reaction Ru(dmbd)(CO)2* → Ru(dmbd)(CO)* + CO* on Al-terminated RuAl(100), dmbd: 2,3-dimethylbutadiene
functional: r²SCAN+rVV10//rev-vdW-DF2
remark: this method puts whole depositions too far uphill
reaction energy (each species adsorbed separately): -0.13 eV

rutile GeO2 (P42/mnm), interstitial C, in the lowest form on its migration path
functional: DFT (r2SCAN)
remark: not checked against measurements
lowest principal value of the elastic dipole (positive if it expands the crystal) (charge +2, Fermi level at the valence band top): 13.1 eV
middle principal value of the elastic dipole (positive if it expands the crystal) (charge +2, Fermi level at the valence band top): 13.3 eV
highest principal value of the elastic dipole (positive if it expands the crystal) (charge +2, Fermi level at the valence band top): 21.5 eV

amorphous In-Ga-Zn oxide (In:Ga:Zn = 2:2:1), O atom (bonded to 1 In and 2 Ga; 3.12 Å from the defect) at interstitial H (charge +1; as a hydroxyl; nearest metals Ga at 2.3 Å, Ga at 2.5 Å, Ga at 2.6 Å, In at 2.7 Å and In at 3.5 Å)
functional: DFT (r2SCAN)
remark: not checked against measurements; a learned potential made the glass; includes a lasting rearrangement of the glass; without the cell's charged background, about 0.2 eV higher per unit of positive charge; with the core hole its sign may differ
initial-state O 1s binding-energy shift (relative to its element's mean in the defect-free film): -0.18 eV
initial-state O 1s binding-energy shift (relative to the same atom without the defect): 0.03 eV

fluorine substituting for oxygen in amorphous indium zinc oxide with In:Zn = 5:1, relative to half a molecule each of F2 and O2, electron chemical potential at the CBM, O site originally bonded to In at 2.04, 2.06 and 2.08 Å
functional: HISS
remark: a learned potential made the glass; not checked against measurements; one site in one model; a lower form of another sort isn't counted
formation energy (charge +1): -1.19 eV

amorphous SiO2 with 4.1 OH per nm², reaction O-H* + Ru(EtCp)2 → O-Ru(EtCp)* + EtCpH (Ru(EtCp)2 = bis(ethylcyclopentadienyl)ruthenium) at a full inhibitor layer of butanoic acid (bound by nPrCOOH + OH* → C4H7O2* + H2O; 3.4 per nm²), less one molecule per cell,, 1.45 nm² cell
functional: r²SCAN+rVV10
remark: an unconfirmed saddle; one patch of a glass that a learned potential made; the slab has a lower form
Bader charge of the reacting O atom at the transition state: -1.44 e
Bader charge of the reacting H atom at the transition state: 0.44 e
Bader charge of the reacting Ru atom at the transition state: 0.79 e
Bader charge of the reacting C atom at the transition state: -0.19 e

interstitial Ru in amorphous In2O3, charge 0 e, most stable site in each amorphous cell, cell-averaged
functional: r²SCAN+rVV10 on r²SCAN geometries
remark: not checked against measurements; a learned potential made the glass; charge or spin leaves the guest in some cells
solution energy (against bulk Ru): 0.62 eV
solution energy (against a free Ru atom): -6.05 eV

bare Ge(001)-2×1 surface, reaction SiHCl3(g) → SiCl3* + H* (dissociative adsorption) at neighbouring atoms of two dimers in one row (bare Ge and bare Ge), 2.56 nm² slab cell
functional: r²SCAN+rVV10
Si-Ge distance at the transition state (a bond that the reaction forms): 2.67 Å
H-Ge distance at the transition state (a bond that the reaction forms): 1.96 Å
Si-H distance at the transition state (a bond that the reaction breaks): 1.61 Å
lower bound on the transition state's imaginary frequency: 55 cm-1

diamond cubic Si (Fd-3m, cubic), point defect Zr_i, lowest-energy configuration for each charge state
functional: DFT (r2SCAN)
remark: the spin is unsure
transition level above valence band (+2/+1): 0.03 eV
pressure coefficient of the transition level's height above the valence band (+2/+1): -13 meV/GPa
pressure coefficient of the transition level's depth below the conduction band (+2/+1): -5 meV/GPa
experiment: Si (Fd-3m): defect level above the valence band 0.32 eV (single crystal, for Zr, double donor, interstitial, DLTS)

zinc-blende GaP (F-43m), vacancy of Ga next to a vacancy of P, charge +2, spin 1, about Cs symmetry, nucleus: P with 4 Ga at 2.36 to 2.37 Å, 7.63 Å from the atom with the most spin, mean of 2 alike
functional: hybrid DFT (HSE06)
net spin on the atom (in its Voronoi cell): 0.033 electrons
net s spin on the atom (in its PAW sphere): 0.002 electrons
net p spin on the atom (in its PAW sphere): 0.019 electrons

a free-standing (110) film of 4 cation layers cut from tetragonal (P42/nmc) ZrO2, indexed on a 3.6 × 3.6 × 5.2 Å cell, with 2 H2O taken up on each face per 26 Å² cell
functional: one-shot HSE06 on r²SCAN+rVV10 orbitals and geometries
remark: not checked against measurements; sensitive to the arrangement of H; the k-mesh can miss a band edge
ionisation energy (mean of both faces): 6.72 eV
electron affinity (mean of both faces): 0.74 eV
calculated band gap (counting any surface states): 6.0 eV

InGaZnO4 in a low-density amorphous state at 5.53 g/cm³, O atom (neighbours Ga at 1.83 Å (which has 4 O), Ga at 1.92 Å (4 O), In at 2.06 Å (5 O); 1.38 Å from the defect) at an O vacancy (charge +2; the missing O was bonded to 1 In, 2 Ga and 1 Zn; nearest metals Ga at 2.1 Å, Ga at 2.2 Å, In at 2.5 Å, Zn at 2.8 Å and Ga at 3.7 Å), 1 eV broadening applied, energy calibrant: measured ZnO peak
functional: LAK with a full core hole on r²SCAN geometries
remark: not checked against measurements; a learned potential made the glass
peak cross-section of the O K-edge absorption (1st of 5 peaks): 1.03 Mb
peak cross-section of the O K-edge absorption (2nd of 5 peaks): 0.77 Mb
peak cross-section of the O K-edge absorption (3rd of 5 peaks): 0.60 Mb
peak cross-section of the O K-edge absorption (4th of 5 peaks): 0.52 Mb
peak cross-section of the O K-edge absorption (5th of 5 peaks): 0.51 Mb

amorphous In-Zn oxide (In:Zn = 1:1), O atom (bonded to 4 In; 2.80 Å from the defect) at interstitial H (charge -1; as H on metal; nearest metals Zn at 1.8 Å, In at 1.9 Å, Zn at 2.0 Å, Zn at 3.0 Å and In at 3.1 Å)
functional: DFT (r2SCAN)
remark: such values missed their lab check; a learned potential made the glass; it may ionize in a larger cell; usually not the lowest form at this charge
quadrupole coupling C_Q of ¹⁷O: -2.11 MHz
field-gradient asymmetry η: 0.56